Calculated properties

rearranged a-Si3N4 slab with NH2 and NH species, recoil ejection of Si from the surface, kick along the outward normal to the Si atom, which has 4 Si-N bonds to the surface and lies 3.29 Å below the highest atom, 1.16 nm² cell at 0 K, one trajectory after a recoil of 19.35 eV
functional: r²SCAN molecular dynamics
remark: a learned potential made the glass
force pulling the Si back (at 46.57 fs): 2.82 eV/Å
force pulling the Si back (at 58.57 fs): 1.57 eV/Å
force pulling the Si back (at 73.53 fs): 0.53 eV/Å
force pulling the Si back (at 89.9 fs): 0.25 eV/Å

H-covered diamond(111), reaction H* + H* → H2(g) (recombinative desorption) at two neighbouring top atoms (C-H and C-H), 0.88 nm² cell
functional: RPBE//r²SCAN+rVV10
remark: not checked against measurements
reaction energy (to the separated products): 3.86 eV

C2H4(ads) → CH2CH(ads) + H(ads) on Al-terminated RuAl(100)
functional: harmonic transition-state theory on r²SCAN+rVV10//rev-vdW-DF2
remark: the same calculation in rev-vdW-DF2 missed its lab check on barriers
log10 of the forward rate constant in s⁻¹ (200 °C): 3.0
log10 of the forward rate constant in s⁻¹ (300 °C): 4.7
log10 of the forward rate constant in s⁻¹ (400 °C): 5.9
log10 of the backward rate constant in s⁻¹ (300 °C, per site at unit coverages): 8.2
log10 of the reaction probability per collision from the gas (300 °C): -4.9

SiMe3Cl adsorbed on bare wurtzite ZnO(10-10), coverage 0.75 per nm², intact
functional: RPBE-D3//r²SCAN+rVV10
remark: not checked against measurements; at best metastable, as a reacted form is lower in r2SCAN+rVV10
adsorption energy (negative if bound): -0.85 eV

the gas-phase ion-pair formation e⁻ + RuBr2(CO)2 → RuBr2(CO)⁻ + CO⁺ + e⁻
functional: PBE0-D3(BJ)//ωB97X-D3(BJ)
remark: not checked against measurements
thermochemical threshold energy at 0 K: 12.63 eV

a-SiO2 with a surface OH coverage of 4.1 per nm², aniline adsorbed, 1.45 nm² cell, gas at 10 Pa
functional: transition-state theory on optB88-vdW//r²SCAN+rVV10
remark: not checked against measurements; one patch of a glass that a learned potential made; the slab has a lower form
log10 of the equilibrium fractional coverage by the intact molecule, ignoring reactions (250 °C): -1.5

exchange reaction Rh(CH2CHCH2)3(g) + AlH3(g) → RhH(CH2CHCH2)2(g) + AlH2(CH2CHCH2)(g)
functional: transition-state theory with Eckart tunneling on ωB97M-V//ωB97X-D3(BJ)
remark: not checked against measurements; one step's saddle wasn't found in DFT; overstated, as the saddle lies below the reactants; the pair may be trapped as a complex
log10 of the rate constant in cm³ molecule⁻¹ s⁻¹ (100 °C, high-pressure limit): -13.3
log10 of the rate constant in cm³ molecule⁻¹ s⁻¹ (200 °C, high-pressure limit): -13.4
log10 of the rate constant in cm³ molecule⁻¹ s⁻¹ (300 °C, high-pressure limit): -13.5
log10 of the rate constant in cm³ molecule⁻¹ s⁻¹ (400 °C, high-pressure limit): -13.5

the gas-phase dissociation Ni(CO)2(PF3) → Ni(CO)(PF3) + CO
functional: ωB97M-V//ωB97X-D3(BJ)
remark: not checked against measurements
bond dissociation energy at 0 K: 1.41 eV

ZrO2 in the tetragonal P42/nmc structure with B replacing 12.5% of the cations, charge-balanced by vacancies on 3.12% of the O sites, stress-free, one quasi-random Zr28B4O62 cell
functional: HSE06 on r²SCAN+rVV10 geometries
remark: not checked against measurements; the polar phase is strongly distorted; the tetragonal cell is distorted, and is tetragonal only on average
highest filled level relative to the polar Pca21 phase's (aligned at the anions): -0.01 eV
lowest empty level relative to the polar Pca21 phase's (aligned at the anions): -0.05 eV

AlN(10-10), with one F on each top Al and one H on each top N, surface Al atom (bonded to F and 3 N; 1.6 Å below the surface's top heavy atom; one of 6 alike)
functional: r²SCAN ΔSCF on r²SCAN+rVV10 geometries
remark: its lab check passed, but had no case like this; its calibration, in a metal, may not carry over
core-level Al 2p3/2 binding energy (from the vacuum level, calibrated to one measured line): 80.33 eV

gaseous Ti(MeCp)(NEt2)3
functional: PBE0-D3(BJ)
shortest Ti-C distance (centre to ligand): 2.387 Å
longest Ti-C distance (centre to ligand): 2.438 Å
shortest Ti-N distance (centre to ligand): 1.922 Å
longest Ti-N distance (centre to ligand): 1.939 Å
intrinsic atomic orbital charge on the central Ti: 1.30 e
Bader charge on the central Ti: 2.04 e

dissociative electron capture by ZrCl(NH2)3 in the gas phase giving ZrCl(NH2)2 + NH2⁻
functional: r²SCAN-D4//ωB97X-D3(BJ)
remark: not checked against measurements
thermochemical threshold energy at 0 K: 3.53 eV